With ωB97M-V/SMD//B3LYP-D4, we obtain for the intermediate in the aqueous cleavage of the Ge-Ge bond of Ge(GeH3)2(OH)-GeH3 (a cluster model of germanium) by water (3 further explicit waters, in pure water, direct path with no adduct; at this point: with the bond broken and a new group on the center) a charge of the central Ge in Knizia's intrinsic atomic orbital scheme of 0.86 e and an IAO-derived partial atomic charge on the Ge being displaced of -0.30 e.